First-principles data

crystal  symmetry  case  method  remark  result
Cs2SnBrClI4  I4mm  -  HSE06@PBE  -  calculated band gap 1.0 eV
Fe-Co-Ni compound Fe4Co3Ni  I4/mmm  neutral Va_Ni, simulation box of 32 atoms  GGA-PBE  -  density of states within about 0.4 eV of the Fermi level 0.831 states/eV per atom; spin polarisation near the Fermi level -63.19 %; net spin moment of the cell 67.76 μB; largest spin moment on one atom 2.828 μB
hafnium zirconium selenide Hf3ZrSe8  P-3m1  neutral Va_Hf (site 1 of 2), simulation box of 36 atoms  PBE+D3(BJ)  -  mean outward shift of the defect site's first shell of neighbours -0.129 Å; largest shift of a host atom 0.145 Å
SnSi2Ge  Fmm2  -  PET-OMAD-S (machine-learned potential)  -  transverse speed of sound in a polycrystal 2.621 km/s; elastic Debye temperature 297.2 K
TiIrSi2  Pmn21  (100) surface, 3.9 Å film  r²SCAN  doubtful: it includes the strain energy of another functional's geometry  surface energy 1.6 J/m²
Al2GaP2As(11-20) surface  P3m1  thickness t = 5.9 Å  r²SCAN  -  electron affinity 5.0 eV
Al2Cu  P-3m1  Ag substituting for Cu, under +2% of biaxial strain in the (0001) plane ({111} on the underlying cubic axes), 1 in 9  GGA-PBEsol  -  lattice constant a 2.889 Å; lattice constant c 6.148 Å; mean distance from the doped site to its 12 nearest neighbours 2.771 Å; change in volume per atom 0.781 %
indium aluminum nitride InAlN2  P3m1  neutral Va_In, simulation box of 36 atoms  BLYP  -  net spin moment of the cell 3 μB; largest spin moment on one atom 0.597 μB